DFT results

| formula | space group | functional | heat of formation [eV atom⁻¹] |
|---|---|---|---|
| orthorhombic ReRbN2S | No. 57 | DFT (r2SCAN) | -0.47 |